First-principles data

Ni2B [I4/mcm], +2% biaxial strain in the (100) plane
functional: PET-OMAD-S (machine-learned potential)
E(ε) − E(0): 7.876 meV per atom
mean biaxial stress (tension positive): 7.383 GPa

orthorhombic AlGa2N3 [No. 44], +0.5% biaxial strain parallel to (001)
functional: DFT (PBEsol)
E(ε) − E(0): 0.427 meV per atom
mean biaxial stress (tension positive): 1.287 GPa